DFT results

Q: What does r²SCAN give for TiCuGe (P63mc)?
A: The magnetic moment is 0.00 μB per atom.

Task: estimate the PBEsol result for ThIn (P213, no. 198).
Answer: magnetic moment 0.00 μB per atom

Q: What does r²SCAN+U give for LaAc3Fe4O12 (P4/nbm, no. 125)?
A: The magnetic moment is 0.00 μB per atom.

Q: What does r²SCAN give for La2CuMnO6 (I4/m, no. 87)?
A: The magnetic moment is 0.00 μB per atom.

Task: estimate the r²SCAN result for UTi2Ta2N5 (R-3m, no. 166).
Answer: magnetic moment 0.00 μB per atom

Task: estimate the r²SCAN result for Co3TiSe4 (P-4, no. 81).
Answer: magnetic moment 0.00 μB per atom

Task: estimate the r²SCAN result for TlMnCl4 (P-1, no. 2).
Answer: magnetic moment 0.67 μB per atom

Task: estimate the r²SCAN+rVV10 result for RbCaAs (P4/nmm).
Answer: magnetic moment 0.00 μB per atom

Q: What does r²SCAN+U+rVV10 give for MnCl2 (Pn-3m)?
A: The magnetic moment is 0.00 μB per atom.

Q: What does r²SCAN give for perovskite YGaO3 (Pnma, no. 62)?
A: The magnetic moment is 0.00 μB per atom.

Task: estimate the r²SCAN result for LaPtAsO6 (P312).
Answer: magnetic moment 0.00 μB per atom

Task: estimate the r²SCAN result for Mn2PdPt (Pmmm, no. 47).
Answer: magnetic moment 0.00 μB per atom

Q: What does r²SCAN+rVV10 give for BaHfSe3 (Cmcm, no. 63)?
A: The magnetic moment is 0.00 μB per atom.

Q: What does r²SCAN+U give for KLuTi2O6 (Pmc21, no. 26)?
A: The magnetic moment is 0.00 μB per atom.

Q: What does r²SCAN give for NaVO3 (C2/m, no. 12)?
A: The magnetic moment is 0.00 μB per atom.

Task: estimate the r²SCAN+rVV10 result for MnI2 (P42/nmc, no. 137).
Answer: magnetic moment 0.00 μB per atom

Task: estimate the r²SCAN result for CsBaSb (F-43m, no. 216).
Answer: magnetic moment 0.00 μB per atom

Task: estimate the r²SCAN result for CaMg2F6 (I4/mmm, no. 139).
Answer: magnetic moment 0.00 μB per atom

Task: estimate the r²SCAN+rVV10 result for CsMnH3 (R-3m, no. 166).
Answer: magnetic moment 0.76 μB per atom

Task: estimate the r²SCAN+rVV10 result for CsRbAu2I6 (I-4m2, no. 119).
Answer: magnetic moment 0.00 μB per atom

Q: What does PBE give for VOF (Pca21, no. 29)?
A: The magnetic moment is 0.67 μB per atom.

Task: estimate the PBE result for SrPtIn2 (Cmcm).
Answer: magnetic moment 0.00 μB per atom

Q: What does r²SCAN give for TiMo3N3 (Pm-3m, no. 221)?
A: The magnetic moment is 0.00 μB per atom.

Task: estimate the PBE result for SrCO3 (Pnma).
Answer: magnetic moment 0.00 μB per atom

Q: What does r²SCAN give for TiTaO4 (Cmmm, no. 65)?
A: The magnetic moment is 0.15 μB per atom.

Task: estimate the r²SCAN result for SrP2 (P21/c).
Answer: magnetic moment 0.00 μB per atom

Q: What does r²SCANh give for TlCrS2 (R-3m)?
A: The magnetic moment is 0.75 μB per atom.
As measured, TlCrS2 (phase not stated) has a saturation moment per atom of 0.497 μB (powder, 3 K).

Task: estimate the r²SCAN0 result for MgHfO3 (R-3, no. 148).
Answer: magnetic moment 0.00 μB per atom

Task: estimate the HSE06+D3 result for AgAu5I6 (C2/m, no. 12).
Answer: magnetic moment 0.00 μB per atom

Task: estimate the PBE result for elpasolite Rb2KAlF6 (Fm-3m).
Answer: magnetic moment 0.00 μB per atom

Q: What does PBE give for Ta2NbSiB (Cmmm)?
A: The magnetic moment is 0.00 μB per atom.

Task: estimate the r²SCAN+U result for RbTiCl4 (Cmcm, no. 63).
Answer: magnetic moment 0.00 μB per atom